Crystal, Case, Theory, Theoretical VBM–CBM gap [eV]
Tl5BiTe4, "(110) surface slab, ~9 Å thick, indexed on the ordered crystal's axes, outermost Tl replaced by In", HSE12s, 0.90